DFT-HSE06 gives arsenopyrite-type iridium pernitride (+0.5% [010] uniaxial strain) an average volume per atom of 9.1 A^3/atom. WC predicts that Ca2GaTaO6 in I4/m, tetragonal (remark: doubtful) has a conduction-band effective mass of 0.81 m_0. rVV10 predicts that Sn2Re2S3Te5 in P3m1, trigonal has a ΔH_f of 0.02 eV per atom. HSE06+D3(BJ) gives C12H14Cl4N4O2Pt in P-1 (at 4.5 GPa) a theoretical band gap of 2.72 eV. DFT-HSE06 predicts that Zn2PbAs3 in Cm, monoclinic has a density of electronic states g(E) within roughly 0.2 eV on either side of the Fermi level of 0.352 states/eV per atom. HSE06+D3 predicts that TiPt2S3Se3 in P3m1 (+1.6% biaxial strain in the (0001) plane) has a theoretical band gap of 0.68 eV. DFT-PBEsol gives NbAg8 in I4/mmm a bulk modulus B_0 of 126 GPa. DFT-r2SCAN gives BaScAgSe3 in P21/m (+1.6% biaxial strain in the (001) plane) an average volume per atom of 26.6 A^3/atom. PET-MAD-S 1.6 (machine-learned potential) predicts that Mg2Be2ZnTe5 in R3m, rhombohedral has an average volume per atom of 23.0 A^3/atom. r2SCAN+rVV10 predicts that PdSnSe4 in C2/m, monoclinic (P-1 symmetry prior to optimization) has a ΔH_f of -0.39 eV per atom. WC gives MoP2 (molybdenum diphosphide) in C2/m, monoclinic a density of electronic states g(E) within roughly 0.2 eV on either side of the Fermi level of 0.239 states/eV per atom. DFT-PBEsol predicts that D022-ordered CrNi3 has a crystal density of 8.974 g/cm³, an average nearest-neighbor distance of 2.446 Å, a lattice parameter along the a axis of 3.459 Å, a length of lattice vector c of 7.056 Å and a Ni-site bond length averaged over the 12 nearest neighbours of 2.462 Å. BEEF-vdW gives MnFeCo6 in Pmmm (remark: doubtful: it includes the strain energy of another functional's geometry) an energy relative to the Cmmm ordering of -1.063 meV/atom. DFT-HSE06 gives Cd2Zn2Se3Te in C2 (-0.5% biaxial strain in the (001) plane) a lattice parameter along the a axis of 13.28 Å, a b lattice parameter of 6.014 Å, a length of lattice vector c of 6.079 Å, a crystal density of 5.500 g/cm³, an average nearest-neighbor distance of 2.540 Å and a minimum first-shell coordination distance d_min of Zn of 2.472 Å. mTASK predicts that ThOF2 (thorium oxyfluoride) in Pmmn, orthorhombic has a harmonic average of the effective mass of holes over crystal directions of 1.013 m_0. DFT-HSE06 gives Ir3Al3Si in R-3m, rhombohedral (fixed Co3Al3Si cell) a theoretical band gap of 0.00 eV.